[ωB97M-V//ωB97X-D3(BJ)] gas-phase reaction SiH2Cl2 + HBr → SiHBrCl2 + H2 (remark: this method missed its lab check on activation energies): activation enthalpy at 298 K relative to the separated reactants on the singlet surface = 151.9 kJ mol⁻¹
[DD-PBE0 on HSE06 geometries] sapphire (Al2O3), substitutional Re impurity at the Al site (Re(Al)), charge +1, spin 3/2, about C3 symmetry, nucleus: O with 3 Al at 1.86 to 2.01 Å and 1 Re at 1.98 Å, 1.98 Å from the atom with the most spin, mean of 3 alike (remark: the sign means little, as η is near 1): ¹⁷O quadrupolar coupling constant CQ = 2.81 MHz
[r²SCAN] Ga-vacancy defect near the interface of a pseudomorphically strained Al0.5Ga0.5N epilayer on GaN(0001), 3.5 Å into the Al0.5Ga0.5N from interface 2, the N face, (000-1), of GaN against Al0.5Ga0.5N, at a site bonded to 4 N, Fermi level at the VBM of GaN, against α-Ga (remark: one site in one model; a broken-symmetry spin state; not checked against measurements): defect formation energy E_f for q = +1 = 7.58 eV
[PBEsol at r2SCAN's lattice] zircon-type ZrSiO4, complex formed by a substitutional P impurity at the Si site and a substitutional P impurity at the Si site (P(Si)–P(Si)), charge 0, Cs symmetry, local vibrational mode: the only one (remark: its lab check passed, but had no case like this; the structure may be metastable in r2SCAN; may lie within the host's longitudinal optical band): harmonic wavenumber ν̃ = 1099 1/cm
[HSE06 on r2SCAN geometries] amorphous multicomponent oxide with In, Ga and Zn cations in a mole ratio of 5:1:6, O atom (neighbours In at 2.03 Å (which has 5 O), In at 2.08 Å (3 O), In at 2.09 Å (5 O); 2.55 Å from the defect) at an O vacancy (charge 0; the missing O was bonded to 3 In; nearest metals In at 1.5 Å, In at 2.2 Å, In at 2.6 Å, In at 3.5 Å and Zn at 3.5 Å) (remark: such values missed their lab check; a learned potential made the glass; includes a lasting rearrangement of the glass): ¹⁷O C_Q = 6.37 MHz, η (EFG) = 0.40
[r2SCAN with semicore states] amorphous In-Ga-O with In:Ga = 3:1, O atom (bonded to 3 In at 2.09 to 2.15 Å), defect-free, melt-quenched sample 5 (remark: such values missed their lab check; a learned potential made the glass): ¹⁷O C_Q = 4.83 MHz
[r2SCAN on PBEsol geometries] Ru in P6_3/mmc, I randomly substituted for Ru, 3.1 for every 100 atomic sites of the perfect crystal: approx. Ru share of PDOS(EF) = 99 %, approx. I share of PDOS(EF) = 1 %
[optB88-vdW//rev-vdW-DF2] dissociation of CO from adsorbed Ir(acac)(CO)2, leaving Ir(acac)(CO)* and CO*, on Ir(211) with 5.5 H per nm² precovered, 1.82 nm² cell, acac: acetylacetonate (remark: the same calculation in rev-vdW-DF2 missed its lab check on clean surfaces' barriers): energy of the activated complex relative to the reactant in the gas phase = -2.72 eV, transition-state destabilization relative to the clean surface, both energies referenced to the gas (positive = less stable) = 1.52 eV